DFT-PBEsol predicts that Mg_i in zinc-blende GaSb (space group #216) (charge state +2) has a nearest-neighbor Mg–Ga distance (4 Ga atoms) of 2.80 angstrom and a nearest-neighbor Mg–Sb distance (6 Sb atoms) of 3.09 angstrom.